First-principles data

crystal; system; theory; remark; net Ru GPC at 100 °C [atoms/nm²]; net Ru GPC at 200 °C [atoms/nm²]; net Ru GPC at 300 °C [atoms/nm²]; net Ru GPC at 400 °C [atoms/nm²]
thermal Ru ALD on Ru(0001) with Ru(cod)(CO)3 as the precursor and then CH3CH(CH3)OH as the co-reactant; doses: 10 Pa for 2 s then 100 Pa for 10 s, with 5 s purges, cod: 1,5-cyclooctadiene; a mean-field microkinetic model on optB88-vdW//rev-vdW-DF2 (worse than guessing on published processes); "this model missed its lab check; the model has no sink for the precursor's carbon, so any that stays limits growth; no growth of Ru, with solid C favoured; that may be false, as this functional puts deposition too far uphill"; 0.00; 0.00; 0.00; 0.00